Computed values

Calculations on trigonal Sn$_{2}$PtSe$_{6}$ (P$\bar{3}$m1) with rev-vdW-DF2 yield a shear modulus (Hill average) of 19.67 GPa, a Young's modulus (Hill average) of 50.51 GPa, an elastic constant C11 of 115.7 GPa, an elastic constant C12 of 39.69 GPa, an elastic constant C13 of 24.87 GPa and an elastic constant C33 of 29.40 GPa.

Calculations on L21 InMnAu$_{2}$ with SevenNet-l3i5 (machine-learned potential) yield an elastic constant C11 of 95.47 GPa, an elastic constant C12 of 99.25 GPa and an elastic constant C44 of 11.03 GPa.

Calculations on Zr6FeCd5 (Immm) (at 4 GPa) with OFR2 yield a density of states within about 0.4 eV of the Fermi level of 0.743 states/eV per atom.

Calculations on orthorhombic Mn$_{3}$Ni$_{5}$ (Cmmm) (-2% axial strain in the [010] direction) with SOGGA yield a net magnetic moment of 1.62 μB/atom.